DFT results

formula	space group	functional	calculated smallest direct gap [eV]
Sn2ZnBeAs4	No. 121	HSEsol	0.862